Calculated properties

At the r²SCAN level, a complex of an interstitial H atom and substitutional N on the S site (H_i–N_S) in 2H-MoS2 (P6_3/mmc, No. 194) (2H polytype, at the measured lattice, charge 0, C3v symmetry, local vibrational mode: the highest of 5, mainly a stretch of N-H) shows an anharmonic fundamental wavenumber (along this mode alone) of 3299 cm-1, an anharmonic first-overtone wavenumber of 6444 cm-1, an anharmonic fundamental wavenumber (with D in place of H) of 2445 cm-1, an anharmonic H/D wavenumber ratio of 1.350 and an anharmonic change of the wavenumber (from the harmonic one) of -4.4 %.

At the r²SCAN level, a complex of an interstitial H atom and N at a substitutional site (H_i–N_Si) in diamond cubic Si (Fd-3m, No. 227) (charge 0, C3v symmetry, local vibrational mode: the highest of 3, mainly a stretch of Si-H) shows an anharmonic fundamental wavenumber (along this mode alone) of 2164 cm-1, an anharmonic first-overtone wavenumber of 4217 cm-1, an anharmonic fundamental wavenumber (with D in place of H) of 1574 cm-1, an anharmonic H/D wavenumber ratio of 1.375 and an anharmonic change of the wavenumber (from the harmonic one) of -4.4 %.

At the r²SCAN level, a complex of an interstitial H atom and substitutional N on the O site (H_i–N_O) in wurtzite ZnO (P6_3mc, No. 186) (charge 0, Cs symmetry, local vibrational mode: the highest of 3, mainly a stretch of N-H) shows an anharmonic fundamental wavenumber (along this mode alone) of 3144 cm-1, an anharmonic first-overtone wavenumber of 6129 cm-1, an anharmonic fundamental wavenumber (with D in place of H) of 2329 cm-1, an anharmonic H/D wavenumber ratio of 1.350 and an anharmonic change of the wavenumber (from the harmonic one) of -4.7 %.

At the r²SCAN level, Al on Ga's site next to interstitial H in wurtzite GaN (P63mc) (charge +1, Cs symmetry, local vibrational mode: the highest of 6, mainly a stretch of N-H) shows an anharmonic fundamental wavenumber (along this mode alone) of 3432 cm-1, an anharmonic first-overtone wavenumber of 6756 cm-1, an anharmonic fundamental wavenumber (with D in place of H) of 2519 cm-1, an anharmonic H/D wavenumber ratio of 1.362 and an anharmonic change of the wavenumber (from the harmonic one) of -3.3 %.

According to r²SCAN, a complex of an interstitial H atom and substitutional Al on the Hf site (H_i–Al_Hf) in ordered Hf0.5Zr0.5O2 (Pc, No. 7) (polar orthorhombic phase, Hf and Zr in alternate (001) planes, charge 0, C1 symmetry, local vibrational mode: the highest of 2, mainly a stretch of O-H) (remark: the neighbours' giving way would lower it by roughly 2%) has an anharmonic fundamental wavenumber (along this mode alone) of 3277 cm-1, an anharmonic first-overtone wavenumber of 6331 cm-1, an anharmonic fundamental wavenumber (with D in place of H) of 2426 cm-1, an anharmonic H/D wavenumber ratio of 1.351 and an anharmonic change of the wavenumber (from the harmonic one) of -6.0 %.

According to r²SCAN, a complex of an interstitial H atom and an interstitial H atom (H_i–H_i) in monoclinic ZrO2 (P2_1/c, No. 14) (charge 0, C1 symmetry, local vibrational mode: the highest of 4, mainly a stretch of H-H) has an anharmonic fundamental wavenumber (along this mode alone) of 4026 cm-1, an anharmonic first-overtone wavenumber of 7818 cm-1, an anharmonic fundamental wavenumber (with D in place of both H) of 2896 cm-1, an anharmonic H/D wavenumber ratio of 1.390 and an anharmonic change of the wavenumber (from the harmonic one) of -5.4 %.

At the r²SCAN level, a complex of an interstitial H atom and substitutional C on the O site (H_i–C_O) in quartz (SiO2) (P3_221, No. 154) (charge +1, C1 symmetry, local vibrational mode: the only one, mainly a stretch of C-H) shows an anharmonic fundamental wavenumber (along this mode alone) of 3001 cm-1, an anharmonic first-overtone wavenumber of 5886 cm-1, an anharmonic fundamental wavenumber (with D in place of H) of 2225 cm-1, an anharmonic H/D wavenumber ratio of 1.349 and an anharmonic change of the wavenumber (from the harmonic one) of -3.7 %.